{"formula": "monoclinic ZrV₃O₉", "sg": "P2₁, #4", "xc": "r2SCAN+U", "remark": "the magnetic order is undecided", "largest atomic magnetic moment [Bohr magnetons]": 0.72, "spontaneous magnetization [T]": 0.067, "E(lowest non-FM order) − E(FM) [meV per magnetic atom]": 0.0}